DFT results

[G0W0@HSE06 with spin-orbit coupling] Hg4 In1 Sb1 Se4 (No. 160), start: HSE06: class margin from G₀W₀ quasiparticle energies = 0.30 eV, signed inversion gap at the G0W0 level (negative when bands are inverted) = -0.30 eV, lasting inversion energy from one-shot GW = -0.30 eV
[r²SCAN] CsCl-type CsBr (Pm-3m): total magnetic moment per atom = 0.00 μB per atom
[HSE] manganese scandium nitride (MnScN2) (No. 14): largest local moment = 3.33 μ_B, magnetisation μ0M = 0.00 T, FM stabilisation energy against the most favourable competing order = -87 meV per magnetic atom
[r²SCAN] strontium scandium oxide (SrScO2) (No. 166): atomic volume = 13.4 Å³/atom